Calculated properties

surface reaction Al(CH2CHCH2)(C2H5)2_ads → Al(C2H5)2_ads + CH2CHCH2_ads at the Al/Ni-terminated (110) surface of NiAl by RPBE//rev-vdW-DF2 (remark: this method puts whole depositions too far uphill) → reaction energy (each species adsorbed separately) -0.42 eV
the reaction C2* → 2 C* on Si/Ti-terminated C54-TiSi2(131) (axes a < b < c) by harmonic transition-state theory on r²SCAN+rVV10//rev-vdW-DF2 (remark: the same calculation in rev-vdW-DF2 missed its lab check on barriers; the surface itself rearranges; the saddle has no imaginary mode on a rigid slab; a much lower path may exist) → log10 of the backward rate constant in s⁻¹ (300 °C, per site at unit coverages) 2.3
amorphous In-Ga-Zn oxide (In:Ga:Zn = 1:3:2), O atom (bonded to 1 In, 1 Ga and 1 Zn at 1.77 to 2.13 Å), defect-free, quenched sample 5 by LAK on r²SCAN geometries (remark: such values missed their lab check; a learned potential made the glass) → quadrupole coupling C_Q of ¹⁷O 3.85 MHz
a-InGaZnO4 at a low density of 5.24 g/cm³, O atom (bonded to 2 In, 1 Ga and 1 Zn at 2.03 to 2.29 Å), defect-free, quenched sample 5 by HSE06 on r²SCAN geometries (remark: such values missed their lab check; a learned potential made the glass) → quadrupole coupling C_Q of ¹⁷O -1.82 MHz
β-silicon nitride, V_N–Ge_Si, on the N site with 3 Si neighbours at a mean 1.74 Å, net spin 1 μB at charge -2 and 0 μB at charge -3, in a metastable form at charge -3 by r²SCAN + one-dimensional multiphonon theory with HSE06 coupling (remark: other routes probably dominate; the repulsion is overstated; such values missed their lab check badly, and real capture can be far faster) → direct multiphonon capture cross-section at 300 K (electron capture at charge -2) 6e-23 cm²
gas-phase reaction Al(CH2CHCH2)(CH3)2 → Al(CH3) + CH3CH2CHCH2 by r²SCAN+rVV10//PBE0-D3(BJ) (remark: not checked against measurements) → reaction enthalpy at 298 K 194.0 kJ/mol
aluminum arsenide (AlAs), Zn_i, charge +2, no free-carrier scattering by r²SCAN + T-matrix and Boltzmann transport (remark: this method missed its lab check on dopants that give free carriers; the defect's scattering is probably a little low) → lattice thermal conductivity at 300 K (1e17 defects/cm³) 100 W/(m K), lattice thermal conductivity at 300 K (1e18 defects/cm³) 97.3 W/(m K), lattice thermal conductivity at 300 K (1e19 defects/cm³) 78.1 W/(m K), lattice thermal conductivity at 300 K (1e20 defects/cm³) 37.8 W/(m K), lattice thermal conductivity at 300 K (1e21 defects/cm³) 14.8 W/(m K)
wz-AlN:Zn,Mo with 12.5% Zn and 4.17% Mo as percentages of all cation sites, stress-free, one quasi-random Al40Zn6Mo2N48 cell by DFT-LDA (remark: the same calculation in r2SCAN+rVV10 missed its lab check; the gap is narrow, which makes responses unsure) → electromechanical coupling kt² 8.4 %
gaseous Cu(O2CH)⁻, doublet, rearranged, anion of: (formato)copper by ωB97X-D3(BJ) → zero-point energy 0.603 eV, lowest harmonic wavenumber 84 cm-1, highest harmonic wavenumber 2838 cm-1
aqueous conversion of [Co(NH3)2(OH)(H2O)3]⁺ (octahedral, quartet) to [Co(NH3)2(OH)(H2O)]⁺ (tetrahedral, quartet), balanced by liquid water by r²SCAN-D4/SMD//B3LYP-D4 with no outer waters (remark: not checked against measurements) → standard Gibbs energy change at 25 °C -13.4 kJ/mol
IrCl(CO)3/N2H4 thermal ALD process for Ir on Ir(111), doses: 10 Pa for 2 s then 100 Pa for 10 s, with 5 s purges by a mean-field microkinetic model on r²SCAN+rVV10//rev-vdW-DF2 (worse than guessing on published processes) (remark: this model missed its lab check; the model has no sink for the precursor's carbon, so any that stays limits growth; self-limited growth) → net Ir growth per cycle (200 °C) 8.9 atoms/nm², net Ir growth per cycle (300 °C) 12 atoms/nm²
the reaction Co(acac)3(g) + 1/3 Si3H8(g) → CoSi(s) + 9/4 CH3CHCHC(CH3)O(g) + 15/4 CO(g) + 17/6 H2(g), acac: acetylacetonate by r²SCAN+rVV10//rev-vdW-DF2 (remark: this method missed its lab check, putting depositions too far uphill) → electronic reaction energy 6.25 eV, reaction free energy with each gas at 1 bar (200 °C) -0.03 eV, reaction free energy with each gas at 1 bar (300 °C) -1.17 eV, reaction free energy with each gas at 1 bar (400 °C) -2.31 eV
aluminum on gallium's site with extra fluorine near the interface of amorphous SiO2 on amorphous InGaZnO4, model 2, 2.3 Å into the amorphous InGaZnO4 from interface 1 by r2SCAN meta-GGA (remark: one site in one model; the passivant doesn't stay bonded at the defect; not checked against measurements) → passivation reaction energy (negative if exothermic) exchanging atoms with F2 molecules (Fermi level at mid-gap of amorphous InGaZnO4) -2.39 eV, passivation reaction energy (negative if exothermic) from HF, releasing 1/2 H2 (Fermi level at mid-gap of amorphous InGaZnO4) 0.43 eV
Pt(111)/amorphous HfO2/Pt(111) stack, model's 7 O atoms bonded to two Hf and one Pt in the amorphous HfO2 in a stack by PBEsol on r²SCAN geometries (remark: atoms' shifts narrowly missed their lab check; one small model of the interface; the stack has a lower, rebuilt form; the shift's zero is unsure by a few tenths of an eV) → mean initial-state O 1s binding-energy shift (relative to the mean line 3 to 5.5 Å from the metal in the amorphous HfO2) 0.51 eV, lowest initial-state O 1s binding-energy shift (relative to the mean line 3 to 5.5 Å from the metal in the amorphous HfO2) 0.40 eV, highest initial-state O 1s binding-energy shift (relative to the mean line 3 to 5.5 Å from the metal in the amorphous HfO2) 0.61 eV
isolated K atom on a suspended pristine 1T-ZrS2 monolayer by RPBE on r²SCAN+rVV10 geometries (remark: the same calculation in r2SCAN+rVV10 missed its lab check) → binding energy (at its deepest site, against the free atom, positive if bound) 2.54 eV
gaseous Co(OMe)2⁻, anion of: dimethoxocobalt by ωB97M-V//ωB97X-D3(BJ) → ground-state spin multiplicity 3